According to DFT (r2SCAN), AgGaSi2As2P2 (P-4) has an atomic volume of 21 A^3/atom.
At the DFT (r2SCAN) level, Nb4RuGe3 (I4/mcm) shows a volumetric mass density of 8.91 g cm⁻³, an energy above the lowest-energy combination of other phases of 67 meV atom⁻¹, a crystal binding energy relative to isolated atoms of 5.91 eV/atom and a DOS(E_F) of 0.62 per eV per atom.